DFT results

We ran harmonic transition-state theory on rev-vdW-DF2 on the reaction Pt(cod)* → Pt* + cod* on Pt(111) (cod: 1,5-cyclooctadiene) (remark: this method missed its lab check on barriers; a much lower path may exist; DFT didn't follow the whole path) and found that its log10 k_fwd (s⁻¹) at 200 °C is -10.5, its log10 k_fwd (s⁻¹) at 300 °C is -6.7, its log10 k_fwd (s⁻¹) at 400 °C is -3.9 and its log10 k_b (s⁻¹ per site, unit coverages) at 300 °C is 3.9.

When TiF4* dissociation to TiF3* + F* on the Ti5Si3(0001) surface exposing both Si and Ti is calculated with harmonic transition-state theory on r2SCAN+rVV10//rev-vdW-DF2 (remark: the same calculation in rev-vdW-DF2 missed its lab check on barriers; run without spin, with rev-vdW-DF2's change with spin added; the program warned about an electronic state; the saddle has no imaginary mode on a rigid slab), the log10 k_fwd (s⁻¹) at 200 °C is 12.2, the log10 k_fwd (s⁻¹) at 300 °C is 12.2, the log10 k_fwd (s⁻¹) at 400 °C is 12.3 and the log10 k_b (s⁻¹ per site, unit coverages) at 300 °C is 0.9.

We ran harmonic transition-state theory on r2SCAN+rVV10//rev-vdW-DF2 on CH2CHNH2* dissociation to CHCHNH2* + H* on the CoSi2(110) surface exposing both Co and Si (remark: the same calculation in rev-vdW-DF2 missed its lab check on barriers) and found that its log10 k_fwd (s⁻¹) at 200 °C is 4.6, its log10 k_fwd (s⁻¹) at 300 °C is 6.0, its log10 k_fwd (s⁻¹) at 400 °C is 7.1, its log10 k_b (s⁻¹ per site, unit coverages) at 300 °C is 4.4 and its log10 of the reactive sticking coefficient at 300 °C is 0.0.

When the conversion of adsorbed Ir(acac)3 and adsorbed atomic oxygen into adsorbed Ir(CH3C(O)CHC(CH2)O)(acac)2 and adsorbed OH on Ir(100) (acac: acetylacetonate) is calculated with harmonic transition-state theory on rev-vdW-DF2 (remark: this method missed its lab check on barriers; the barrier may be too low, as DFT didn't follow the whole path), the log10 of the forward rate coefficient in s⁻¹ per surface site at 200 °C, for unit coverages of the reactants is 5.0, the log10 of the forward rate coefficient in s⁻¹ per surface site at 300 °C, for unit coverages of the reactants is 6.3, the log10 of the forward rate coefficient in s⁻¹ per surface site at 400 °C, for unit coverages of the reactants is 7.1 and the log10 k_b (s⁻¹ per site, unit coverages) at 300 °C is -7.2.

When the surface reaction SiH2I2* → SiH2I* + I* over CoSi(100) (Co/Si termination) at an iPr-amd coverage of 1.3 per nm² (1.56 nm² cell, iPr-amd: N,N'-diisopropylacetamidinate) is calculated with harmonic transition-state theory on optB88-vdW//rev-vdW-DF2 (remark: the same calculation in rev-vdW-DF2 missed its lab check on clean surfaces' barriers), the log10 k_fwd (s⁻¹) at 200 °C is 6.9, the log10 k_fwd (s⁻¹) at 300 °C is 8.0, the log10 k_fwd (s⁻¹) at 400 °C is 8.7, the log10 k_b (s⁻¹ per site, unit coverages) at 300 °C is -0.6 and the base-10 logarithm of the reaction probability per incident gas molecule at 300 °C, if not blocked by the layer is 0.0.

When the reaction of adsorbed MoO2Cl2 with adsorbed Si to give adsorbed MoO2Cl and adsorbed SiCl on Mo(321) pre-covered with 5.4 Si atoms per nm² (periodic surface cell of 1.11 square nanometres) is calculated with harmonic transition-state theory on r2SCAN+rVV10//rev-vdW-DF2 (remark: the same calculation in rev-vdW-DF2 missed its lab check on clean surfaces' barriers; it may split as it lands; the barrier may be too low, as DFT didn't follow the whole path; may be too fast, as any rise to the separated fragments isn't counted), the log10 of the forward rate coefficient in s⁻¹ per surface site at 200 °C, for unit coverages of the reactants is 1.7, the log10 of the forward rate coefficient in s⁻¹ per surface site at 300 °C, for unit coverages of the reactants is 3.6 and the log10 of the forward rate coefficient in s⁻¹ per surface site at 400 °C, for unit coverages of the reactants is 4.9.

When cyclo[CCCHCHCHCH]* + O* → cyclo[CCCCHCHCH]* + OH* on Rh(100) is calculated with harmonic transition-state theory on r2SCAN+rVV10//rev-vdW-DF2 (remark: the same calculation in rev-vdW-DF2 missed its lab check on barriers), the log10 of the forward rate coefficient in s⁻¹ per surface site at 200 °C, for unit coverages of the reactants is -0.1, the log10 of the forward rate coefficient in s⁻¹ per surface site at 300 °C, for unit coverages of the reactants is 2.1, the log10 of the forward rate coefficient in s⁻¹ per surface site at 400 °C, for unit coverages of the reactants is 3.7 and the log10 k_b (s⁻¹ per site, unit coverages) at 300 °C is 12.2.

When the surface reaction AlH(CH3)I* → AlH(CH3)* + I* over η2-CuAl(001) (Al/Cu termination, b < c < a setting) is calculated with harmonic transition-state theory on optB88-vdW//rev-vdW-DF2 (remark: the same calculation in rev-vdW-DF2 missed its lab check on barriers), the log10 k_fwd (s⁻¹) at 200 °C is 11.1, the log10 k_fwd (s⁻¹) at 300 °C is 11.4, the log10 k_fwd (s⁻¹) at 400 °C is 11.7, the log10 k_b (s⁻¹ per site, unit coverages) at 300 °C is 9.9 and the log10 of the reactive sticking coefficient at 300 °C is 0.0.

When the surface reaction of adsorbed ZrHI3 with adsorbed H, giving adsorbed ZrI3 and H2, on the Al-terminated (110) face of D0₂₃-type ZrAl3 is calculated with harmonic transition-state theory on r2SCAN+rVV10//rev-vdW-DF2 (remark: the same calculation in rev-vdW-DF2 missed its lab check on barriers; the saddle is only one stage's, and another may be higher; a lower path, on which other bonds change too, may exist; DFT didn't follow the whole path), the log10 of the forward rate coefficient in s⁻¹ per surface site at 200 °C, for unit coverages of the reactants is 1.4, the log10 of the forward rate coefficient in s⁻¹ per surface site at 300 °C, for unit coverages of the reactants is 3.8, the log10 of the forward rate coefficient in s⁻¹ per surface site at 400 °C, for unit coverages of the reactants is 5.5 and the log10 k_b (s⁻¹ per site, unit coverages) at 300 °C is 9.6.

When the reaction NH2* + O* → NH* + OH* on Al-terminated Ni2Al3(10-11) is calculated with harmonic transition-state theory on RPBE//rev-vdW-DF2, the log10 of the forward rate coefficient in s⁻¹ per surface site at 200 °C, for unit coverages of the reactants is 1.1, the log10 of the forward rate coefficient in s⁻¹ per surface site at 300 °C, for unit coverages of the reactants is 3.2, the log10 of the forward rate coefficient in s⁻¹ per surface site at 400 °C, for unit coverages of the reactants is 4.6 and the log10 k_b (s⁻¹ per site, unit coverages) at 300 °C is 8.8.

We ran harmonic transition-state theory on r2SCAN+rVV10//rev-vdW-DF2 on adsorbed AlH2(CH3) → adsorbed AlH(CH3) + adsorbed H on θ-CuAl2(101) with Al/Cu termination (remark: the same calculation in rev-vdW-DF2 missed its lab check on barriers) and found that its log10 k_fwd (s⁻¹) at 200 °C is 12.0, its log10 k_fwd (s⁻¹) at 300 °C is 12.2, its log10 k_fwd (s⁻¹) at 400 °C is 12.3, its log10 k_b (s⁻¹ per site, unit coverages) at 300 °C is 9.3 and its log10 of the reactive sticking coefficient at 300 °C is 0.0.

When dissociation of adsorbed Mo(CO)6 into adsorbed Mo(CO)5 and CO on the (110) surface of tetragonal MoSi2, Mo/Si-terminated is calculated with harmonic transition-state theory on rev-vdW-DF2 (remark: this method missed its lab check on barriers; DFT didn't follow the whole path; the saddle is mainly another motion than the bond's breaking), the log10 k_fwd (s⁻¹) at 200 °C is 9.4, the log10 k_fwd (s⁻¹) at 300 °C is 10.0, the log10 k_fwd (s⁻¹) at 400 °C is 10.3 and the log10 of the reactive sticking coefficient at 300 °C is 0.0.

We ran harmonic transition-state theory on optB88-vdW//rev-vdW-DF2 on the reaction Ni(PF3)* → Ni* + PF3* on Ni-terminated δ-Ni2Si(100) (axes b < a < c) precovered with 15.3 Si per nm² (periodic surface cell of 1.05 square nanometres) (remark: the same calculation in rev-vdW-DF2 missed its lab check on clean surfaces' barriers) and found that its log10 k_fwd (s⁻¹) at 200 °C is 1.4, its log10 k_fwd (s⁻¹) at 300 °C is 3.6, its log10 k_fwd (s⁻¹) at 400 °C is 5.1 and its log10 k_b (s⁻¹ per site, unit coverages) at 300 °C is 9.4.

We ran harmonic transition-state theory on rev-vdW-DF2 on the reaction Ti(N(CH3)2)2Cl2* → Ti(N(CH3)2)2Cl* + Cl* on Si-terminated C54-TiSi2(111) precovered with 8.8 Cl per nm² (1.36 nm² cell) (remark: this method missed its lab check on clean surfaces' barriers; the surface itself rearranges; the layer rearranges into a lower form than its reference; the barrier may be too high, as the path starts above the reactants' lowest state; the saddle has no imaginary mode on a rigid slab; counts from the reactant's rearranged layer; the top may be too high, as its layer is in a higher form than the reactant's; the search may have missed a lower arrangement of the layer; may include a further rebuilding of the surface; may be too fast, as any rise to the separated fragments isn't counted) and found that its log10 k_fwd (s⁻¹) at 200 °C is -8.4, its log10 k_fwd (s⁻¹) at 300 °C is -5.1 and its log10 k_fwd (s⁻¹) at 400 °C is -2.7.

When the reaction Ru(CH2CHCHCH2)(PhEt)* + O* → Ru(CH2CHCHCH)(PhEt)* + OH* on Ru(0001) precovered with 7.5 O per nm² (1.59 nm² cell, PhEt: ethylbenzene) is calculated with harmonic transition-state theory on RPBE//rev-vdW-DF2 (remark: an adsorbate's ring lies on the surface, and has nearly left its metal; an adsorbed state may be short-lived; the barrier may be far too high, as the path may not begin at the reactant's lowest pose; may be too fast, as any rise to the separated fragments isn't counted), the log10 of the forward rate coefficient in s⁻¹ per surface site at 200 °C, for unit coverages of the reactants is -8.1, the log10 of the forward rate coefficient in s⁻¹ per surface site at 300 °C, for unit coverages of the reactants is -4.4 and the log10 of the forward rate coefficient in s⁻¹ per surface site at 400 °C, for unit coverages of the reactants is -1.7.

We ran harmonic transition-state theory on r2SCAN+rVV10//rev-vdW-DF2 on the reaction TaCl* → Ta* + Cl* on Si-terminated TaSi2(10-12) precovered with 15.7 Si per nm² (1.53 nm² cell) (remark: the same calculation in rev-vdW-DF2 missed its lab check on clean surfaces' barriers; an adsorbed state may be short-lived; the layer has a lower arrangement that the search missed; the surface itself rearranges; the layer rearranges into a higher form than its reference, and a lower one may exist; the layer is metastable; only an estimate, as no saddle converged) and found that its log10 k_fwd (s⁻¹) at 200 °C is 0.5, its log10 k_fwd (s⁻¹) at 300 °C is 2.6 and its log10 k_fwd (s⁻¹) at 400 °C is 4.0.

We ran harmonic transition-state theory on rev-vdW-DF2 on the reaction Ni(tmeda)Cl* + AlH3Cl* → NiH(tmeda)Cl* + AlH2Cl* on Al-terminated NiAl(100) (tmeda: tetramethylethylenediamine) (remark: this method missed its lab check on barriers) and found that its log10 of the forward rate coefficient in s⁻¹ per surface site at 200 °C, for unit coverages of the reactants is 12.0, its log10 of the forward rate coefficient in s⁻¹ per surface site at 300 °C, for unit coverages of the reactants is 12.1, its log10 of the forward rate coefficient in s⁻¹ per surface site at 400 °C, for unit coverages of the reactants is 12.3 and its log10 k_b (s⁻¹ per site, unit coverages) at 300 °C is 11.1.

When SiHBr* → SiH* + Br* on Si-terminated HfSi(210) (b < c < a) is calculated with harmonic transition-state theory on rev-vdW-DF2 (remark: this method missed its lab check on barriers), the log10 k_fwd (s⁻¹) at 200 °C is 12.4, the log10 k_fwd (s⁻¹) at 300 °C is 12.4, the log10 k_fwd (s⁻¹) at 400 °C is 12.5 and the log10 k_b (s⁻¹ per site, unit coverages) at 300 °C is 11.4.

When loss of PF3 from adsorbed RuH2(PF3)4, giving RuH2(PF3)3* and PF3*, on Al-terminated RuAl(100) already carrying 4.3 C2H5 per nm² (periodic surface cell of 1.61 square nanometres) is calculated with harmonic transition-state theory on RPBE//rev-vdW-DF2 (remark: an adsorbed state may be short-lived; only a state on top of the layer, and a chemisorbed one may have been missed; the barrier may be too high, as the path starts above the reactants' lowest state; may be too fast, as any rise to the separated fragments isn't counted; the reactant is unbound in this method, so this means little), the log10 k_fwd (s⁻¹) at 200 °C is -24.7, the log10 k_fwd (s⁻¹) at 300 °C is -18.3 and the log10 k_fwd (s⁻¹) at 400 °C is -13.7.

We ran harmonic transition-state theory on optB88-vdW//rev-vdW-DF2 on the TiCl4* → TiCl3* + Cl* step on Al-terminated Al3Ti(110) at a C2H5 precoverage of 5.7 nm⁻² (periodic surface cell of 1.4 square nanometres) (remark: the same calculation in rev-vdW-DF2 missed its lab check on clean surfaces' barriers; the program warned about an electronic state; the layer rearranges into a higher form than its reference, and a lower one may exist; only an estimate, as no saddle converged; may be too fast, as any rise to the separated fragments isn't counted) and found that its log10 k_fwd (s⁻¹) at 200 °C is -0.8, its log10 k_fwd (s⁻¹) at 300 °C is 1.6, its log10 k_fwd (s⁻¹) at 400 °C is 3.3 and its base-10 logarithm of the reaction probability per incident gas molecule at 300 °C, if not blocked by the layer is -9.9.

We ran harmonic transition-state theory on optB88-vdW//rev-vdW-DF2 on the reaction Ta(N(CH3)2)4(NH3)* → Ta(HN(CH3)2)(N(CH3)2)3(NH2)* on N-terminated ε-TaN(10-11) (remark: the same calculation in rev-vdW-DF2 missed its lab check on barriers; a reactant or product has no intact minimum; further bonds break past the saddle) and found that its log10 k_fwd (s⁻¹) at 200 °C is 4.7, its log10 k_fwd (s⁻¹) at 300 °C is 6.0 and its log10 k_fwd (s⁻¹) at 400 °C is 6.9.

We ran harmonic transition-state theory on r2SCAN+rVV10//rev-vdW-DF2 on the reaction Ni(CH2CHCH2)(Cp)* → Ni(CH2CHCH2)* + (Cp)* on Ni/Si-terminated NiSi(111) precovered with 1.7 CH2CHCH2 per nm² (periodic surface cell of 1.16 square nanometres) (remark: the same calculation in rev-vdW-DF2 missed its lab check on clean surfaces' barriers; no saddle, and the path may rise further; may be too fast, as any rise to the separated fragments isn't counted) and found that its log10 k_fwd (s⁻¹) at 200 °C is 8.9, its log10 k_fwd (s⁻¹) at 300 °C is 9.4, its log10 k_fwd (s⁻¹) at 400 °C is 9.7 and its base-10 logarithm of the reaction probability per incident gas molecule at 300 °C, if not blocked by the layer is 0.0.

When the reaction Hf(NH2)CpCl2* + H* → Hf(NH2)CpCl* + HCl* on Hf/N-terminated HfN(100) is calculated with harmonic transition-state theory on optB88-vdW//rev-vdW-DF2 (remark: the same calculation in rev-vdW-DF2 missed its lab check on barriers; freeing the products takes more than this barrier; only an estimate, as no saddle converged; a reactant or product has no intact minimum), the log10 of the forward rate coefficient in s⁻¹ per surface site at 200 °C, for unit coverages of the reactants is -10.4, the log10 of the forward rate coefficient in s⁻¹ per surface site at 300 °C, for unit coverages of the reactants is -6.2 and the log10 of the forward rate coefficient in s⁻¹ per surface site at 400 °C, for unit coverages of the reactants is -3.2.

When the reaction Ni(CH2CHCH2)(Cp)* → Ni(CH2CCH2)(Cp)* + H* on Si-terminated NiSi2(111) precovered with 5.2 I per nm² (periodic surface cell of 1.15 square nanometres) is calculated with harmonic transition-state theory on optB88-vdW//rev-vdW-DF2 (remark: the same calculation in rev-vdW-DF2 missed its lab check on clean surfaces' barriers; may be too fast, as any rise to the separated fragments isn't counted), the log10 k_fwd (s⁻¹) at 200 °C is 3.3, the log10 k_fwd (s⁻¹) at 300 °C is 5.0 and the log10 k_fwd (s⁻¹) at 400 °C is 6.2.